Computed values

compound; symmetry; case; method; remark; result
ZnGeBr6; R3; 2D sheet, 1 monolayer; PET-MAD-S 1.6+D3(BJ) (machine-learned potential); -; energy of cleavage 0.22 J/m^2
scheelite-type zirconium germanate; -; (001) facet, film 10.5 angstroms in thickness; DFT-PBE; -; VBM depth below vacuum 7.48 eV
InAlNSb; P3m1; (11-20) facet, film 5.8 angstroms in thickness; DFT-r2SCAN; -; VBM depth below vacuum 4.88 eV
BVS4; I-4; (100) surface, 5.1 Å film; DFT-PBE; doubtful: it includes the strain energy of another functional's geometry; surface energy σ -0.08 J/m^2